{"compound": "MoWC2", "space_group": "P-6m2", "method": "GGA-PBE", "density of states within about 0.2 eV of the Fermi level [states/eV per atom]": 0.168}